DFT results

[r2SCAN] YbCoGa5 in P4/mmm: Fermi-level density of states g(E_F) in the presence of SOC = 0.50 per eV per atom